Simulation summary

crystal & space group & case & functional & remark & result \\
\hline
HgSe4SiTl2 & I-42m & neutral Si-site vacancy (VSi), 32-atom cell, chemical potentials of the pure elements & hybrid DFT (HSE06) & doubtful: it includes the strain energy of another functional's geometry & E_f 3.47 eV \\
Ge5Si & C2 & In on the Ge site (InGe) (site 4 of 6), 1/40 substitution & r²SCAN+rVV10 & - & calculated largest energy gap near the Fermi level 0.611 eV; calculated E_gap (HOMO-LUMO) 0.000 eV \\
Al4Li3Mg & P-4m2 & - & DFT (r2SCAN) & - & lattice parameter a 4.504 Å; cell length c 6.582 Å \\
RuTa2 & P4/mmm & (110) slab, 9.0 Å thick film & DFT (r2SCAN) & - & WF 4.52 eV \\
In7GaAs6Sb2 & Pm & - & DFT (PBEsol) & - & Hill-averaged shear modulus G_H 25.52 GPa; E_Hill 65.92 GPa; isotropic Poisson ratio (VRH) 0.291; calculated Vickers hardness (empirical relation) 3.854 GPa \\
CaLa2Se4 & I-42d & - & hybrid DFT (HSE06) & - & calculated largest energy gap near the Fermi level 2.658 eV; calculated E_gap (HOMO-LUMO) 2.658 eV \\
Sc6FeSe2 & P-62m & (10-10) surface, 19.0 Å film & vdW-DF3-opt2 & - & WF 3.41 eV \\
In2N4ScY & P21/m & - & hybrid DFT (HSE06) & - & average volume per atom 12.7 Å3/atom \\
alpha-BaHfO8P2 & - & As on the P site (AsP), 1/6 substitution & MS-B86bl & doubtful: it includes the strain energy of another functional's geometry & ΔE_sub 4.13 eV \\
Al6P3AsSb2 & P3m1 & Hg substituting for Al (site 4 of 6), 1 in 18 & DFT (PBEsol) & doubtful: the moment doesn't fit the electron count, so bands are partly filled on this k-mesh & calculated E_gap (HOMO-LUMO) 0.000 eV \\
hcp Ag & P63/mmc & substitutional Nb (NbAg), 1/36 substitution & DFT (r2SCAN) & - & ΔE_sub 2.06 eV \\
B2CoO6Tl & R-3 & - & DSH & - & calculated largest energy gap near the Fermi level 4.745 eV; calculated E_gap (HOMO-LUMO) 4.745 eV \\
IrV3Zr2 & R-3m & - & hybrid DFT (HSE06) & - & bulk modulus B_0 199 GPa \\
InPt8 & I4/mmm & (100) slab, 16.8 Å thick film & DFT (PBEsol) & - & surface energy per unit area 2.31 J m-2 \\
Ni6TaZn & P4/mmm & W on the Ta site (WTa), 1/4 substitution & DFT (r2SCAN) & - & lattice parameter a 3.600 Å; cell length c 7.042 Å; average nearest-neighbor distance at the 12-coordinate dopant site 2.516 Å; ΔV/V (per-atom volumes) -0.426 % \\
In2MnO8Te & Cmmm & (010) slab, 10.4 Å thick film & DFT (r2SCAN) & - & conduction band minimum below the vacuum level 6.60 eV \\
Sb2SnSrZn & Cmc21 & - & DFT (r2SCAN) & - & mass per unit volume 5.721 g/cm³; mean NN distance 2.930 Å; lattice parameter a 4.723 Å; length of lattice vector b 17.25 Å; cell length c 7.343 Å; average distance d_avg from Sr to the 11 nearest atoms 3.624 Å \\
C2N4Ta3W3 & P3m1 & - & DFT (r2SCAN) & - & near-Fermi-level density of states (DOS, window half-width ≈ 0.4 eV) 0.165 states/eV per atom \\
Sr2ZnWO6 & I4/m & (100) surface, 8.3 Å film & hybrid DFT (HSE06) & - & calculated direct band gap 3.848 eV \\
CoGaLiTa & F-43m & Hf on the Ta site (HfTa), 1/8 substitution & DFT (r2SCAN) & - & calculated largest energy gap near the Fermi level 1.243 eV; calculated E_gap (HOMO-LUMO) 0.000 eV \\
I6MgPb2 & C2/m & freestanding sheet, thickness of 2 layers & rVV10 & - & calculated E_g 2.43 eV \\
SeTe & P212121 & (001) slab, 5.6 Å thick film & DFT-LDA & - & ionization potential (IP) 4.77 eV \\
CdInLiSe3 & Cm & (010) slab, 6.3 Å thick film & hybrid DFT (HSE06) & - & conduction band minimum below the vacuum level 3.79 eV \\
NbPd3Zr4 & P4/mmm & (110) slab, 9.6 Å thick film & HSEsol & doubtful: it includes the strain energy of another functional's geometry & surface energy per unit area 1.78 J m-2 \\